Computed values

1. a single Ru adatom on Cu(111) with Zr in a quarter of its top layer: r2SCAN+rVV10 (remark: this method missed its lab check on metal adatoms; the added element's arrangement is assumed; one such structure, met by chance) adsorption energy from the free atom, once it has entered or rearranged the surface -5.349 eV
2. a single Ru adatom on two layers of pseudomorphic Pt on Ru(0001): r2SCAN+rVV10 (remark: this method missed its lab check on metal adatoms; probably depends on the cell's size; the added element's arrangement is assumed; one such structure, met by chance) adsorption energy from the free atom, once it has entered or rearranged the surface -5.267 eV
3. a single Ir adatom at an A step (with a square microfacet), with Mn in every second site of its edge, of Ir(111): DFT (PBEsol) (remark: the same calculation in r2SCAN+rVV10 missed its lab check on metal adatoms; the added element's arrangement is assumed; one such structure, met by chance) adsorption energy from the free atom, once it has entered or rearranged the surface -8.559 eV